Calculated properties

Crystal; Space group; Theory; Result
Rb4Ba2SnP4; Cc; r2SCAN+rVV10; "Sn 5p electron count per atom (filled states) 2.4; P 3p electron count per atom (filled states) 4.6; normalized first moment of the occupied P 3p projected density of states about the VBM -0.99 eV"
monoclinic AgCuO2; C2/m, monoclinic; r2SCAN; "44 component of the elastic stiffness tensor in Voigt notation 12.9 GPa; 55 component of the elastic stiffness tensor in Voigt notation 10.4 GPa; 66 component of the elastic stiffness tensor in Voigt notation 9.3 GPa; 15 component of the elastic stiffness tensor in Voigt notation 4.9 GPa; 25 component of the elastic stiffness tensor in Voigt notation -1.1 GPa; 35 component of the elastic stiffness tensor in Voigt notation -11.7 GPa"
WNi5Rh2; C2/m; r2SCAN; "Bader volume averaged over W sites 13.1 Å³; Bader volume averaged over Ni sites 10.8 Å³; Bader volume averaged over Rh sites 14.6 Å³"
orthorhombic PdPt4Au2; Cmmm, orthorhombic; r2SCAN; "Pd 4d PDOS at EF (states/eV/Pd atom) 1.45; Pt 5d PDOS at EF (states/eV/Pt atom) 1.44; Au 5d PDOS at EF (states/eV/Au atom) 0.13"
monoclinic Ag2VF7; C2/c, monoclinic; r2SCAN; "mh at 2° to the (100) plane normal 1.8 m₀; hole mass along the b-axis 8.8 m₀; mh* (2° from c) 17 m₀"
tetragonal Mg2Ir3PtGe4; P-4m2, tetragonal; r2SCAN; "Pt 5d PDOS at EF (states/eV/Pt atom) 0.22; Ir 5d PDOS at EF (states/eV/Ir atom) 0.49; Ge 4s PDOS at EF (states/eV/Ge atom) 0.045; Ge 4p PDOS at EF (states/eV/Ge atom) 0.36"
cubic CsGe; P-43n, cubic; r2SCAN; "Bader volume averaged over Cs sites 42.7 Å³; Bader volume averaged over Ge sites 38.4 Å³"
Ca6CuAu3; P21/m; r2SCAN; "mean Bader charge on calcium atoms 1.29 e; mean Bader charge on copper atoms -1.63 e; mean Bader charge on gold atoms -2.03 e"
triclinic C13H11NO3S; P-1, triclinic; r2SCAN+rVV10 shifted to the HSE06 gap; "optical absorption edge at 1 μm⁻¹ (direct transitions only) 4.57 eV; calculated absorption onset relative to the band gap 0.04 eV; optical absorption edge at 10 μm⁻¹ (direct transitions only) 4.73 eV; absorption coefficient at 589 nm from direct transitions 0.00 per μm; η_max of an ideal 0.5 μm thick solar cell (direct transitions only) 0.0 %"
rhombohedral Li12PuN6; R-3, rhombohedral; r2SCAN; magnetization M 0.00 μB per atom
orthorhombic FeCoB; Fmmm, orthorhombic; r2SCAN; cell volume per atom 8.8 Å³ per atom
rhombohedral Na3Cr3VSe8; R-3m, rhombohedral; r2SCAN; "Cr quadrupolar coupling constant CQ (absolute value) 1.05 MHz; highest-frequency Cr NQR line 0.545 MHz; zz component of the V electric-field-gradient tensor in its principal axis system 5.05 ×10²¹ V/m²; ηQ(V) 0.00; V quadrupolar coupling constant CQ (absolute value) 6.35 MHz; highest-frequency V NQR line 1.36 MHz"